Simulation summary

Within DFT-r2SCAN, BaPtAl2 (R-3m, #166) is found to have a ΔH_f of -0.81 eV atom⁻¹.

Within MACE-MPA-0 (machine-learned potential), ordered Hg0.5Zn0.5Se (Pna2_1, #33) is found to have a ΔH_f of -0.46 eV atom⁻¹.